Computed values

We ran DFT (r2SCAN) on chlorine trapped by the aluminum vacancy in TiAl (titanium monoaluminide) in P4/mmm (Cl next to 4 Ti and 4 Al) (remark: run without spin, though r2SCAN would give the crystal moments) and found that its lowest of the three local vibrational mode energies of Cl (host atoms fixed) is 27 meV, its second-lowest of the three local vibrational mode energies of Cl (host atoms fixed) is 29 meV and its highest vibrational mode energy ħω of Cl (host atoms fixed) is 29 meV. When a chlorine interstitial in Ta2C (ditantalum carbide) in P-3m1 (another low site, Cl takes a site of C and pushes that atom out, Cl next to 6 Ta and 1 C, host C displaced off the lattice sites, 0.22 Å from the nearest ideal C site) is calculated with DFT (r2SCAN), the lowest of the three local vibrational mode energies of Cl (host atoms fixed) is 45 meV, the second-lowest of the three local vibrational mode energies of Cl (host atoms fixed) is 45 meV and the highest vibrational mode energy ħω of Cl (host atoms fixed) is 46 meV. We ran DFT (r2SCAN) on Cl_i migration in TaB2 (tantalum diboride) in P6/mmm (at the highest saddle for diffusion within the (001) plane, Cl next to 2 B and 2 Ta) (remark: the real crystal is probably full of vacancies, unlike this ideal one) and found that its lower vibrational energy ħω of Cl perpendicular to the migration path (host atoms fixed) is 65 meV and its higher Cl vibrational frequency ħω normal to the jump path in a rigid host lattice is 65 meV.